HSE06 gives cubic ZnPt4Ba (F-43m) a minimum optical phonon frequency ω_min at the Γ point (imaginary modes negative) of 29.40 cm-1.
r2SCAN gives rocksalt CaO (Fm-3m) (under biaxial strain of -0.8% in the (111) plane) a low-frequency dielectric constant of 14. In experiments on unstrained CaO (Fm-3m), the static permittivity is 11.8 (ceramic, at 1 MHz).
PBEsol predicts that rhombohedral ZnLuPO (R-3m) (-1.6% [1-100] uniaxial strain) has a minimum optical phonon frequency ω_min at the Γ point (imaginary modes negative) of 80.43 cm-1.
PBEsol gives monoclinic RhNaRb2I4Br2 (C2/m) (2 GPa) (remark: without LO-TO splitting) an ω_max(Γ) of 267 cm-1.
r2SCAN predicts that rhombohedral AlZnSbS (R3m) has a volume per atom of 25 Å³ per atom.
MS2 predicts that monoclinic AlGa2AsSe2S (Cm) has a volume per atom of 24 Å³ per atom.
HSE06 predicts that tetragonal AlInTaHf (P4mm) has a theoretical band gap of 0.0 eV.
HSE06 gives monoclinic Cu2SiS3 (Cc) a minimum first-shell distance around S of 2.088 angstrom and a maximum first-shell S–neighbour separation r_max of 2.385 angstrom.
HISS gives CdSnS2 (R-3m) a volume per atom of 22 Å³ per atom.
r2SCAN predicts that monoclinic SrGeAs2O8 (C2/m) (lattice fixed to that of BaGeAs2O8) (remark: doubtful: two programs disagree under PBEsol) has a mean nearest-neighbor separation of 1.783 angstrom.
BEEF-vdW predicts that rhombohedral TaAgCl6 (R-3) has a minimum optical phonon frequency ω_min at the Γ point (imaginary modes negative) of 31.03 cm-1.
PET-OMAD-S (machine-learned potential) gives Ag2MgGeTe4 (I-42m) (on the lattice of K2MgGeTe4) a minimum optical phonon frequency ω_min at the Γ point (imaginary modes negative) of -74.13 cm-1.